Calculated properties

PBEsol run on ScGaN2 (P-3m1, No. 164) finished: energy of formation = -1.12 eV/atom
LDA run on CrHf4NbN6 (P-3m1, No. 164) (remark: doubtful: it includes the strain energy of another functional's geometry) finished: energy of formation = -2.03 eV/atom
PET-OMAD-S (machine-learned potential) run on TiZr2TaSi4 (Pmm2, No. 25) finished: energy of formation = -0.53 eV/atom
PBE run on CdHgSeTe (P3m1) finished: energy of formation = -0.37 eV/atom
PBEsol run on Ti2AlRuO6 (R3, No. 146) (remark: doubtful: it includes the strain energy of another functional's geometry) finished: energy of formation = -2.47 eV/atom
PBE run on Nb2CO (P3m1, No. 156) finished: energy of formation = -0.85 eV/atom
MACE-MPA-0 (machine-learned potential) run on Co2GaAl (P4/mmm, No. 123) finished: energy of formation = -0.45 eV/atom
PBE run on BaZrNi10 (P6/mmm, No. 191) finished: energy of formation = -0.05 eV/atom
PBEsol run on CuAu-type NiPt finished: energy of formation = -0.09 eV/atom; vs observed: Pt0.5Ni0.5 (alloy, Fm-3m): formation enthalpy = -9.264 kJ/mol (298 K, solid solution, from solid Pt and Ni)
PBE+D3(BJ) run on HgClI (P-4m2, No. 115) finished: energy of formation = -0.62 eV/atom
LDA run on MoCrTe6 (Fm-3m, No. 225) (remark: doubtful: it includes the strain energy of another functional's geometry) finished: energy of formation = 0.60 eV/atom
LDA run on VCuI2F (P2/m) (remark: doubtful: it includes the strain energy of another functional's geometry) finished: energy of formation = -0.81 eV/atom
r2SCAN+D3(BJ) run on BiSbCl (Cm) (remark: doubtful: it includes the strain energy of another functional's geometry) finished: energy of formation = -0.42 eV/atom
PBEsol run on YAgOS (P3m1, No. 156) finished: energy of formation = -1.49 eV/atom
PBE run on AgIn2Sn (Cmmm) finished: energy of formation = 0.09 eV/atom
PBE run on NdCo3Sn6 (Pmmn, No. 59) finished: energy of formation = -0.23 eV/atom
PBE run on Mn2AuNiSb2 (P-62m, No. 189) (remark: doubtful: it includes the strain energy of another functional's geometry) finished: energy of formation = 0.15 eV/atom
PBE run on BaSrZr2O6 (Fm-3m, No. 225) finished: energy of formation = -3.28 eV/atom
SevenNet-l3i5 (machine-learned potential) run on SRO (Imma, No. 74) finished: energy of formation = -1.76 eV/atom
PBE+U run on AgCu2VO4 (C2/c, No. 15) finished: energy of formation = -1.34 eV/atom
PBE run on Co2PAsSe6 (Cm) (remark: doubtful: it includes the strain energy of another functional's geometry) finished: energy of formation = -0.18 eV/atom
PET-OMat-S (machine-learned potential) run on HfMoN (Pm, No. 6) finished: energy of formation = -0.87 eV/atom
vdW-DF-cx run on HZO (P21/c, No. 14) (remark: doubtful: it includes the strain energy of another functional's geometry) finished: energy of formation = -3.63 eV/atom
r²SCAN run on OsPAs (Pmn21, No. 31) (remark: doubtful: it includes the strain energy of another functional's geometry) finished: energy of formation = -0.44 eV/atom
LDA run on Hg4SeTe3 (P-43m, No. 215) (remark: doubtful: it includes the strain energy of another functional's geometry) finished: energy of formation = -0.08 eV/atom
r²SCAN run on Al3As2Sb (Cm, No. 8) finished: energy of formation = -0.48 eV/atom
r²SCAN run on Y2NbTe2S (P-3m1, No. 164) finished: energy of formation = -1.16 eV/atom
PET-OMat-S (machine-learned potential) run on FePtNi2 (R-3m) finished: energy of formation = -0.03 eV/atom
rSCAN run on CuPt (P4/mmm) (remark: doubtful: it includes the strain energy of another functional's geometry) finished: energy of formation = -0.14 eV/atom
SevenNet-0 (machine-learned potential) run on CoRhAl2 (P4/mmm, No. 123) finished: energy of formation = -0.86 eV/atom
r²SCAN run on Ruddlesden–Popper Ba3Sn2O7 finished: energy of formation = -2.59 eV/atom
PET-OMat-S (machine-learned potential) run on LuTbTe2 (R-3m, No. 166) finished: energy of formation = -1.21 eV/atom